First-principles data

Sr₂AuIn₆ (P3̄m1, #164) | HSE06 | density of states within about 0.4 eV of the Fermi level 0.448 states/eV per atom
Au3Ag2In3 (C2/m) | PBEsol | density of states within about 0.4 eV of the Fermi level 0.291 states/eV per atom
Ti₃Ni (P6₃/mmc, #194) | LDA | density of states within about 0.4 eV of the Fermi level 1.470 states/eV per atom
MgHf₂C (R3m, #160) | LDA | density of states within about 0.4 eV of the Fermi level 0.638 states/eV per atom